Computed values

r²SCAN+U run on CoGeO3 (R-3) finished: energy above the hull (EAH) = 4 meV/atom, crystallographic density Dx = 6.03 g cm⁻³